DFT results

InGa3Sb2As2 (Amm2, no. 38) / r2SCAN / theoretical band-gap energy: 0.00 eV
silver gallium germanide AgGaGe5 (P4/mmm, no. 123) / r2SCAN / theoretical density: 6.602 g/cm³ / mean nearest-neighbour distance: 2.805 Å / unit-cell parameter a: 4.061 Å / cell parameter along the c axis: 8.248 Å / Ge-site bond distance averaged over the first neighbor shell: 2.923 Å
tantalum titanium antimonide TaTiSb (P4/nmm, no. 129) / HSE12s / DOS near EF (about ±0.2 eV): 0.529 states/eV per atom
In5P2As2Sb (I-4m2, no. 119) / PET-OMAD-S (machine-learned potential) / average volume per atom: 28.2 Å³/atom
Y3ScO6 (R-3), -2% uniaxial strain along [11-20] / HSE06 / theoretical band-gap energy: 6.18 eV
Ca-Nb-Ru compound CaNb2Ru3 (P4/mmm, no. 123) / PBEsol (remark: without LO-TO splitting) / top zone-centre optical mode: 260 cm^-1
KNaSbH (P3m1) / r2SCAN+D3(BJ)-ATM (remark: without LO-TO splitting) / top zone-centre optical mode: 1700 cm^-1
AgCuGa2Te3S (Cm, no. 8), under biaxial strain of +1.5% in the (001) plane / r2SCAN+SOC / average volume per atom: 26.8 Å³/atom
Sc-Ru-Rh-Ga compound ScRuRhGa (F-43m, no. 216) / MS0 / theoretical band-gap energy: 0.00 eV
GaAlNAs (P3m1), at 3 GPa / r2SCAN / ρ(300 K): 45.9 μΩ-cm
Ca2PtZn (Amm2) / r2SCAN / ρ(300 K): 16.8 μΩ-cm
magnesium zinc oxide MgZn4O5 (I-4m2, no. 119) / r2SCAN / lowest ω_opt(Γ) (< 0 if imaginary): 89.48 cm^-1 / mean phonon thermal conductivity κph at a temperature of 300 K: 31.58 W/(m·K) / κL perpendicular to c at room temperature: 35.31 W/(m·K) / direction-averaged lattice contribution to the thermal conductivity at room temperature with every element isotopically pure: 34.21 W/(m·K)
Sc4GaAs5 (Imm2), on the lattice of In4GaAs5 / OFR2 / theoretical band-gap energy: 1.45 eV
Cs3RbNa4Se2Te2 (I4mm, no. 107) / r2SCAN / average volume per atom: 36.4 Å³/atom
La4S2TeSeH4 (C2/m, no. 12), under biaxial strain of +1.6% in the (001) plane / r2SCAN / unit-cell parameter a: 17.89 Å / lattice parameter b: 4.187 Å / cell parameter along the c axis: 7.118 Å / theoretical density: 5.677 g/cm³ / mean nearest-neighbour distance: 2.618 Å / shortest La nearest-neighbour distance: 2.349 Å
Sn3GeO6 (R3, no. 146) / rVV10 / E_form: -1.56 eV/atom